Simulation summary

DFT-r2SCAN predicts that the (010) face of Au7Rb3 [Cmmm] (top layer Rb, then 2 Au) has an E_vac − E_F of 2.76 eV.

r2SCAN+rVV10 gives the (100) face of anti-Th3P4-type Bi3La4 (top layer 2 La, then 2 Bi) an E_vac − E_F of 2.94 eV.